[r²SCAN] Ca1 F6 Ni1 in R3̄, no. 148 (remark: doubtful): hole eff. mass (directional harmonic avg.) = 4.190 mₑ
[r²SCAN] perovskite KNiF3 in Pm-3m, +0.75% biaxial strain in the (001) plane (remark: doubtful): hole eff. mass (directional harmonic avg.) = 8.362 mₑ
[r²SCAN] monoclinic Y2O3 in C2/m, +1.5% biaxial strain in the (010) plane: hole eff. mass (directional harmonic avg.) = 1.372 mₑ, strain energy = 4.748 meV atom⁻¹, average in-plane stress (σxx + σyy)/2 (tensile > 0) = 3.880 GPa
[OFR2] CsAgCdS2 in P2/c: hole eff. mass (directional harmonic avg.) = 1.067 mₑ
[TASK] Hg1 Pb4 S3 Se2 in I4/mmm, no. 139: hole eff. mass (directional harmonic avg.) = 0.239 mₑ
[BEEF-vdW] Sr2AsCl in R-3m: hole eff. mass (directional harmonic avg.) = 0.690 mₑ, polycrystalline shear modulus in the Voigt-Reuss-Hill approximation = 16.69 GPa, isotropic Young's modulus in the Voigt–Reuss–Hill (VRH) scheme = 41.57 GPa, elastic stiffness c11 = 58.53 GPa, elastic stiffness c12 = 17.77 GPa
[mTASK] C₁₀H₄Cl₂N₂S in P1̄, no. 2, under 6 GPa (remark: doubtful): hole eff. mass (directional harmonic avg.) = 1.032 mₑ
[rVV10] MnC₁₈N₅H₁₆O₄ in P1̄, no. 2, +3% axial strain in the [001] direction (remark: doubtful): hole eff. mass (directional harmonic avg.) = 1.358 mₑ